SrAu5 (P6/mmm, hexagonal) by r²SCAN → electronic DOS in a window of about ±0.4 eV centered on the Fermi energy 0.333 states/eV per atom
ScHf4AlN2 (P-6m2, hexagonal) by r²SCAN → electronic DOS in a window of about ±0.4 eV centered on the Fermi energy 0.569 states/eV per atom
ZrTiSe4 (P2/m, monoclinic), +2.4% biaxial strain in the (100) plane by PBE+D3(BJ) → electronic DOS in a window of about ±0.4 eV centered on the Fermi energy 0.243 states/eV per atom
rock-salt ZrC by GGA-PBE → electronic DOS in a window of about ±0.4 eV centered on the Fermi energy 0.154 states/eV per atom